Formula & Space group & Theory & E$_{form}$ [eV per atom] \\
\hline
Ga3AsP2 & P4mm & GGA-PBE & 0.0 \\